Calculated properties

Crystal  System  Functional  Remark  Result
amorphous phase of In-Ga-Zn-O with 4:1:1 cation stoichiometry  Zn atom (neighbours O at 1.90, 1.96, 2.02 and 2.08 Å; nearest metal Ga at 2.93 Å; 3.48 Å from the defect) at interstitial H (charge +1; as a hydroxyl; nearest metals Zn at 2.3 Å, In at 2.6 Å, Ga at 2.7 Å, In at 2.7 Å and In at 2.9 Å)  HSE06 ΔSCF on r²SCAN geometries  not checked against measurements; a learned potential made the glass; includes a lasting rearrangement of the glass; without the cell's charged background, about 0.2 eV higher per unit of positive charge  core-level Zn 2p binding-energy shift (relative to its element's mean in the defect-free film) 0.35 eV
gas-phase reaction TeCl2 + H2O → TeCl(OH) + HCl  -  PBE0-D3(BJ)  not checked against measurements  reaction enthalpy at 298 K 49.5 kJ/mol; reaction entropy at 298 K and 1 bar 2 J/(mol K)